H2O adsorbed on the Ni(111) surface
functional: rev-vdW-DF2
remark: this method missed its lab check on binding energies
harmonic Gibbs free energy of adsorption at 10 Pa and 200 °C: 0.59 eV
harmonic Gibbs free energy of adsorption at 10 Pa and 300 °C: 0.79 eV
harmonic Gibbs free energy of adsorption at 10 Pa and 400 °C: 0.99 eV

HCHO adspecies on the Si termination of NiSi2(111)
functional: optB88-vdW//rev-vdW-DF2
remark: the same calculation in rev-vdW-DF2 missed its lab check on binding energies
harmonic Gibbs free energy of adsorption at 10 Pa and 200 °C: -0.22 eV
harmonic Gibbs free energy of adsorption at 10 Pa and 300 °C: 0.04 eV
harmonic Gibbs free energy of adsorption at 10 Pa and 400 °C: 0.29 eV

SiF2 on tetragonal MoSi2(112) with Si termination
functional: r²SCAN+rVV10//rev-vdW-DF2
remark: the same calculation in rev-vdW-DF2 missed its lab check on binding energies
harmonic Gibbs free energy of adsorption at 10 Pa and 200 °C: -0.92 eV
harmonic Gibbs free energy of adsorption at 10 Pa and 300 °C: -0.66 eV
harmonic Gibbs free energy of adsorption at 10 Pa and 400 °C: -0.40 eV

cyclo[CH(CH2CH3)CH2CH2CH2CH2CH2] adsorbed on Ru(10-15)
functional: r²SCAN+rVV10//rev-vdW-DF2
remark: the same calculation in rev-vdW-DF2 missed its lab check on binding energies
harmonic Gibbs free energy of adsorption at 10 Pa and 200 °C: -0.25 eV
harmonic Gibbs free energy of adsorption at 10 Pa and 300 °C: 0.02 eV
harmonic Gibbs free energy of adsorption at 10 Pa and 400 °C: 0.28 eV